When InP (F-43m) is measured, the density is 4.79 g/cm³ (300 K) and a = 5.87 Å (cubic, single crystal). Calculations on indium monophosphide with DFT-PBE yield a density of 4.577 g/cm³, a mean distance to the nearest neighbour of 2.580 Å, a lattice constant a of 5.959 Å and a shortest distance from In to another atom of 2.580 Å. Calculations on the strontium barium hafnium oxide SrBaHf2O6 [P4/mmm] with DFT-PBEsol yield a density of 8.044 g/cm³, a mean distance to the nearest neighbour of 2.223 Å, a lattice constant a of 4.121 Å, a lattice constant c of 8.241 Å and a mean distance from the Hf site to its 6 nearest neighbours of 2.060 Å.